Computed values

According to PBEsol+SOC, ZrMoSi6 (No. 123) (constrained to the ZrMoAl6 lattice) has a net magnetic moment μ of 0.0 μ_B/atom.